Simulation summary

1. Si(100)-(2×1), with one H on each dimer atom, after 6.8 exchanges per nm² of H for Cl, one impact of a neutral 25 eV Ar atom, incident along the normal, on a line that passes 1.95 Å from Cl 1.9 Å above the top and 1.23 Å from Si 2.5 Å below the top, slab at 0 K, at the moment of the greatest force on the projectile: r2SCAN molecular dynamics (remark: one trajectory, not a mean) force on the projectile 19.1 eV/Å, distance from the projectile to the nearest Si atom 1.70 Å, depth of the projectile (below the host's highest atom, negative above it) 1.03 Å, kinetic energy of the projectile 4.94 eV
2. a-SiO$_{2}$ surface at a free OH coverage of 1.4 per nm², one impact of a neutral 5 eV F atom, perpendicular impact, aimed 0.34 Å laterally from an O atom 0.6 Å beneath the top and 1.46 Å from a Si atom 1.2 Å beneath the top, 0 K slab, at the instant of greatest force on the projectile: r2SCAN molecular dynamics (remark: one trajectory, not a mean; a learned potential made the glass) force on the projectile 13.2 eV/Å, distance from the projectile to the nearest O atom 1.47 Å, depth of the projectile (below the host's highest atom, negative above it) -0.65 Å